Simulation summary

Mg on Ga's site with added H near the interface of pseudomorphic Al0.25Ga0.75N on GaN(0001), 3.7 Å into the GaN from interface 1, the Ga face, (0001), of GaN against Al0.25Ga0.75N by HISS (remark: one site in one model; not checked against measurements) -> energy of reaction for passivation, with the atomic chemical potential fixed by H2 molecules and E_F at the centre of the GaN band gap (negative if energy is released) -0.07 eV
P on Si's site with added H near the interface of nitrided SiO2 on the polar faces of 4H-SiC, 0.7 Å into the 4H-SiC from interface 1, the Si face, (0001), of 4H-SiC against nitrided SiO2 by hybrid DFT (HSE06) (remark: one site in one model; not checked against measurements) -> energy change on passivation with the atomic chemical potential set by H2 molecules and the Fermi level at the center of the 4H-SiC bandgap (negative if energy is released) -0.45 eV
an O vacancy with added H near the interface of orthorhombic Hf0.5Zr0.5O2(100) on amorphous SiO2, 0.3 Å into the orthorhombic Hf0.5Zr0.5O2 from interface 2 by hybrid DFT (HSE06) (remark: one site in one model; the defect moves or rebonds away from this site; the passivant doesn't stay bonded at the defect; a nearby site is lower; a lower state of another sort isn't counted; includes a wider rearrangement of the stack; its depth differs with its charge; not checked against measurements) -> passivation ΔE (exothermic negative) for atom exchange with H2 molecules, Fermi level at mid-gap in orthorhombic Hf0.5Zr0.5O2 0.25 eV
an N dangling bond (backed by two Si) with added H near the interface of Si3N4 on the polar faces of Al0.25Ga0.75N, 1.8 Å into the amorphous Si3N4 from interface 2, the N face, (000-1), of Al0.25Ga0.75N against Si3N4 by hybrid DFT (HSE06) (remark: one site in one model; a lower structure may be missing; not checked against measurements) -> energy of reaction for passivation, with the atomic chemical potential fixed by H2 molecules and E_F at the centre of the Al0.25Ga0.75N band gap (negative if energy is released) -2.25 eV
C on O's site with added H near the interface of amorphous HfO2 on amorphous InGa3Zn2O8, 0.1 Å into the amorphous HfO2 from interface 1 by DFT (r2SCAN) (remark: one site in one model; includes a wider rearrangement of the stack; the passivant doesn't stay bonded at the defect; not checked against measurements) -> reaction energy for defect passivation using H2 molecules as source or sink of atoms, Fermi level at the middle of the amorphous InGa3Zn2O8 band gap (exothermic negative) -0.92 eV
Si dangling bond (backed by one Ge, one O and one Si) with added H near the interface of SiO2 on Si0.5Ge0.5(001) strained to Si, 0.7 Å into the Si0.5Ge0.5 from interface 2 by hybrid DFT (HSE06) (remark: one site in one model; a lower structure may be missing; this method missed its lab check) -> energy of reaction for passivation, with the atomic chemical potential fixed by H2 molecules and E_F at the centre of the Si0.5Ge0.5 band gap (negative if energy is released) -1.05 eV
O vacancy with added H near the amorphous ZrO2/amorphous SiO2 interface, 0.3 Å into the amorphous ZrO2 from interface 1 by DFT (r2SCAN) (remark: one site in one model; a lower structure may be missing; not checked against measurements) -> reaction energy for defect passivation using H2 molecules as source or sink of atoms, Fermi level at the middle of the amorphous ZrO2 band gap (exothermic negative) -0.45 eV